Computed values

Within DFT-HSE06, the (V_O + H) complex near the SiO2/4H-SiC interface, polar faces (5.0 Å from interface 1 on the amorphous SiO2 side, Si-face (0001) 4H-SiC/SiO2 interface) (remark: one site in one model; this method missed its lab check) is found to have a (+1/0) charge transition level above the VBM of 4H-SiC of 1.74 eV.
Within one-shot HSE06 on r2SCAN+rVV10 orbitals and geometries, a free-standing (001) film of 2 cation layers cut from polar orthorhombic (Pca21) HfO2 (polar axis c, with 2 H2O taken up on each face per 26 Å² cell) (remark: not checked against measurements; includes the effect of the field from its faces' net charge; it may have no barrier to the lower form; only metastable) is found to have a surface excess energy per unit area relative to the parent crystal and gaseous H2O at 0 K, averaged over both sides of 0.054 J m-2 and an energy measured from the monoclinic (P21/c) bulk and a reservoir of free H2O at 0 K of 116.4 meV per cation.
Within r2SCAN on HSE06 geometries, the complex formed by a N atom occupying an O lattice site and a N atom occupying an O lattice site in hexagonal La2O3 in P-3m1, trigonal (charge +3, spin 1/2, on the O site with 4 La at a mean 2.39 Å and the O site with 4 La at a mean 2.39 Å, about Ci symmetry, nucleus: La with 6 O at 2.34 to 2.64 Å and 1 N at 2.99 Å, 2.99 Å from the atom with the most spin, mean of 2 alike) is found to have a spin-up minus spin-down electron count in the atom's Voronoi cell of 0.000 electrons.
An O atom (bonded to 1 In and 2 Ga; 2.35 Å from the defect) at an O vacancy holding one H (charge -1; as H on metal; the missing O was bonded to 1 In, 1 Ga and 2 Zn; nearest metals Ga at 1.8 Å, Zn at 2.1 Å, In at 2.4 Å, Zn at 2.7 Å and Ga at 3.2 Å) in amorphous indium gallium zinc oxide with an atomic ratio of In:Ga:Zn = 3:2:1 was studied in HSE06 on r2SCAN geometries (remark: such values missed their lab check; a learned potential made the glass; it may ionize in a larger cell; metals trap two of the electrons, and in HSE06 such forms are almost never as stable as charge +1), where its ¹⁷O quadrupolar coupling constant C_Q equals -5.14 MHz.